We ran HSE06 on Ca2TeO (space group P4/mmm) (remark: doubtful: it includes the strain energy of another functional's geometry) and found that its mixing energy relative to CaO and CaTe in the Fm-3m structure is 721.0 meV atom⁻¹.